First-principles data

r²SCAN predicts that TiWO5 (Pmc21) has an electron effective mass m* of 1.00 mₑ.
HSE06 predicts that H4Hg2N2BrCl (Pmm2) (+2.4% biaxial strain in the (001) plane) has an electron effective mass m* of 0.48 mₑ.
LMBJ gives Ga2S3 (Cm) (+1.6% uniaxial strain along [001], other dimensions held) an electron effective mass m* of 0.49 mₑ.
r2SCAN+D3(BJ) predicts that CdMg2I6 (C2/m) has an electron effective mass m* of 0.77 mₑ.
r²SCAN predicts that Mg2Hg5STe6 (Cm) (remark: doubtful: the gap is so narrow that the bands may be inverted) has an electron effective mass m* of 0.04 mₑ.
r²SCAN predicts that CdI3 (C2) (+2.4% biaxial strain in the (100) plane) (remark: doubtful) has an electron effective mass m* of 1.30 mₑ.
PBEsol gives Na2PbGeO4 (I222) an electron effective mass m* of 0.73 mₑ.
r²SCAN predicts that Sc2Ge2S7 (C2/m) has an electron effective mass m* of 0.30 mₑ.